When the Se<sub>P</sub> defect in ordered InAs<sub>0.25</sub>P<sub>0.75</sub> [Amm2] (site 4d at 0 0.25 0.62, in the growth that favours it most) is calculated with r2SCAN+rVV10 with HSE06 band edges, the formation energy (charge +1, Fermi level at VBM) is -0.68 eV and the formation energy (charge 0, Fermi level at VBM) is 0.42 eV.
When the (101) surface of C<sub>10</sub>H<sub>12</sub>CdN<sub>4</sub>O<sub>4</sub> [P-1] (OH (out of C<sub>2</sub>O<sub>2</sub>N<sub>2</sub>H<sub>4</sub>) termination above C (out of CH), C and H, from the bulk band edges) is calculated with r2SCAN+rVV10, the CBM depth below vacuum is 2.35 eV.